Simulation summary

With r2SCAN, we obtain for Rh₂FeZr₃ (P4/mmm) a volume of 17 Å³ per atom.